Compound, Case, Functional, Remark, Result
"hydroxylated monoclinic HfO2(-111) surface (terminal OH 2.3 nm⁻², bridging OH 2.3 nm⁻²) after adding HCl at 0.8 nm⁻²", "recoil ejection of H2O from the surface, whole H2O group kicked along the outward surface normal, 1 O–Hf bond to the surface, group's O atom 0.59 Å below the topmost atom, 1.31 nm² cell, 0 K", HSE06 on r²SCAN geometries, not checked against measurements, frozen-atom removal energy (to take neutral H2O far away with every atom frozen) 1.67 eV
H-covered Si(110) (one H on each first-layer Si) after incorporating 4.8 HCl units per nm² of surface, "recoil ejection of Cl from the surface, primary knock-on atom Cl in the topmost position, 1 Cl–Si bond to the slab, directed along the normal toward vacuum, 1.25 nm² cell, 0 K", RPBE on r²SCAN geometries, the same calculation in r2SCAN missed its lab check on differences between elements' cohesive energies, frozen-atom removal energy (to take neutral Cl far away with every atom frozen) 4.22 eV
(100)-oriented molybdenum with 5.1 × 10¹⁴ fluorine atoms/cm² added to its bare surface, "recoil ejection of F from the surface, F recoil perpendicular to and away from the surface, outermost site, 2 F–Mo surface bonds, cell area 0.79 nm², 0 K", r2SCAN, this method missed its lab check on differences between elements' cohesive energies; r2SCAN probably overstates the slab's magnetism, frozen-atom removal energy (to take neutral F far away with every atom frozen) 5.69 eV
"α-cristobalite SiO2(101) with 4.9 F per nm², then modified (added HF: 1.2 per nm²)", "recoil ejection of H2O from the surface, kick along the outward normal to the group H2O as a whole, which has no covalent bonds to the surface and whose O lies 0.46 Å below the highest atom, 1.63 nm² cell at 0 K", r²SCAN+rVV10 on r²SCAN geometries, not checked against measurements, frozen-atom removal energy (to take neutral H2O far away with every atom frozen) 0.36 eV
"Si0.5Ge0.5(100)-(2×1), with one H on each dimer atom, then modified (added HF: 4.9 per nm²)", "recoil ejection of GeH2SiF3 from the surface, kick along the outward normal to the group GeH2SiF3 as a whole, which has 1 Ge-Si bond to the surface and whose Ge lies 1.66 Å below the highest atom, 1.22 nm² cell at 0 K", HSE06 on r²SCAN geometries, not checked against measurements, frozen-atom removal energy (to take neutral GeH2SiF3 far away with every atom frozen) 2.74 eV
reconstructed OH-terminated amorphous Al2O3 after addition of HF at 3.6 per nm², "recoil ejection of AlF from the surface, outward-normal kick to the whole AlF group incl. shared ligands, 5 Al-O and 1 F-Al bonds to the surface, Al 3.63 Å below the highest atom, 1.11 nm² cell, 0 K", PBEsol on r²SCAN geometries, not checked against measurements; a learned potential made the glass, frozen-atom removal energy (to take neutral AlF far away with every atom frozen) 13.32 eV